Calculations on the reaction O-H* + Si3H8 → O-SiH2(SiH3)* + SiH4 (first ligand exchange) on amorphous SiO2 with 4.1 OH per nm² (1.45 nm² cell) with HSE06-D3(BJ)//r²SCAN+rVV10 with a ωB97M-V cluster correction (remark: r2SCAN+rVV10 missed its lab check on barriers; one patch of a glass that a learned potential made) yield an activation energy from the adsorbed state of 2.00 eV, a ΔE_TS (vs. separated reactants) of 1.17 eV, a back-reaction barrier from the surface-bound products of 2.68 eV and an overall barrier for reaction and desorption, taken as the largest uphill energy difference from any earlier to any later state of 2.00 eV.